Calculated properties

cubic CaSe (100)/PbFCl-type LaSF (001) interface by r2SCAN+rVV10 => work per unit area to separate the interface into two free surfaces 1.14 J m-2, shortest interatomic distance across the interface 2.73 Å, interface dipole potential step ΔV -1.15 eV
P42/nmc ZrO2(101) on P63/mmc GaS(0001) by r2SCAN+rVV10 => work per unit area to separate the interface into two free surfaces 0.464 J m-2, shortest interatomic distance across the interface 3.06 Å, interface dipole potential step ΔV 0.694 eV
Fm-3m Ir2P(100) on Fm-3m MgO(100) by r2SCAN+rVV10 (remark: this method failed a lab check: work of separation) => work per unit area to separate the interface into two free surfaces 1.17 J m-2
trigonal Ta2C (10-10)/cubic CaO (100) interface by r2SCAN+rVV10 (remark: this method failed a lab check: work of separation) => work per unit area to separate the interface into two free surfaces 1.29 J m-2
hexagonal Pt2B (0001)/cubic ZnS (110) interface by r2SCAN+rVV10 (remark: this method failed a lab check: work of separation) => work per unit area to separate the interface into two free surfaces 1.50 J m-2
cubic TiN (100)/cubic BN (110) interface by r2SCAN+rVV10 (remark: this method failed a lab check: work of separation) => work per unit area to separate the interface into two free surfaces 0.628 J m-2
cubic RbF (100)/tetragonal TeO2 (100) interface by r2SCAN+rVV10 => work per unit area to separate the interface into two free surfaces 0.356 J m-2, shortest interatomic distance across the interface 2.21 Å, interface dipole potential step ΔV -0.409 eV
cubic LiCl (100)/cubic SrF2 (111) interface by r2SCAN+rVV10 => work per unit area to separate the interface into two free surfaces 0.503 J m-2, shortest interatomic distance across the interface 1.89 Å, interface dipole potential step ΔV 0.914 eV
F-43m GaSb(110) on R-3m RbLaSe2(10-14) by r2SCAN+rVV10 => work per unit area to separate the interface into two free surfaces 0.416 J m-2, shortest interatomic distance across the interface 2.52 Å, interface dipole potential step ΔV 1.00 eV
monoclinic Ga2O3 (100)/rhombohedral LiRhO2 (10-14) interface by r2SCAN+rVV10 => work per unit area to separate the interface into two free surfaces 2.51 J m-2, shortest interatomic distance across the interface 1.98 Å, interface dipole potential step ΔV 0.236 eV
tetragonal BiOCl (001)/tetragonal SrWO4 (001) interface by r2SCAN+rVV10 => work per unit area to separate the interface into two free surfaces 0.531 J m-2, shortest interatomic distance across the interface 2.98 Å, interface dipole potential step ΔV 0.101 eV
marcasite-type CuSe2 (101)/cubic NaCl (100) interface by r2SCAN+rVV10 (remark: this method failed a lab check: work of separation) => work per unit area to separate the interface into two free surfaces 0.220 J m-2
hexagonal Co (0001)/hexagonal VB2 (10-12) interface by r2SCAN+rVV10 => work per unit area to separate the interface into two free surfaces 4.27 J m-2, shortest interatomic distance across the interface 2.07 Å, contact potential difference (CPD) 1.18 eV
R-3m PtCoO2(0001) on Fm-3m CoSi2(111) by r2SCAN+rVV10 => work per unit area to separate the interface into two free surfaces 5.64 J m-2, shortest interatomic distance across the interface 2.23 Å, contact potential difference (CPD) -0.0224 eV
rock-salt KF (100)/HfO2 (010) (Pbca) interface by r2SCAN+rVV10 => work per unit area to separate the interface into two free surfaces 1.11 J m-2, shortest interatomic distance across the interface 2.06 Å, interface dipole potential step ΔV -3.40 eV
cubic BaF2 (110)/monoclinic ScTaO4 (110) interface by r2SCAN+rVV10 => work per unit area to separate the interface into two free surfaces 0.666 J m-2, shortest interatomic distance across the interface 2.05 Å, interface dipole potential step ΔV -1.80 eV
R-3c LaCuO3(10-14) on Pm-3m PrHg(110) by r2SCAN+rVV10 => work per unit area to separate the interface into two free surfaces 4.47 J m-2, shortest interatomic distance across the interface 2.22 Å, contact potential difference (CPD) 2.65 eV
Im-3m Fe(110) on Fm-3m Co2MnSi(110) by r2SCAN+rVV10 => work per unit area to separate the interface into two free surfaces 5.45 J m-2, shortest interatomic distance across the interface 2.41 Å, contact potential difference (CPD) 0.321 eV
hexagonal WN (0001)/antifluorite K2Te (111) interface by r2SCAN+rVV10 (remark: this method failed a lab check: work of separation) => work per unit area to separate the interface into two free surfaces 0.796 J m-2
antifluorite K2Te (111)/cubic KMnF3 (111) interface, lattice match 2 by r2SCAN+rVV10 => work per unit area to separate the interface into two free surfaces 1.01 J m-2, shortest interatomic distance across the interface 2.65 Å, interface dipole potential step ΔV -0.809 eV
Im-3m Mo(100) on P-6m2 WN(10-10) by r2SCAN+rVV10 => work per unit area to separate the interface into two free surfaces 3.81 J m-2, shortest interatomic distance across the interface 2.04 Å, contact potential difference (CPD) -1.23 eV
P4/mmm FeNi(100) on Pnma MoO3(100) by r2SCAN+rVV10 (remark: this method failed a lab check: work of separation) => work per unit area to separate the interface into two free surfaces 1.83 J m-2
orthorhombic SrZrO3 (001)/perovskite GdScO3 (001) interface by r2SCAN+rVV10 => work per unit area to separate the interface into two free surfaces 3.17 J m-2, shortest interatomic distance across the interface 2.07 Å
PbFCl-type NdOCl (001)/cubic GaAs (100) interface by r2SCAN+rVV10 => work per unit area to separate the interface into two free surfaces 0.527 J m-2, shortest interatomic distance across the interface 2.79 Å, interface dipole potential step ΔV -0.0912 eV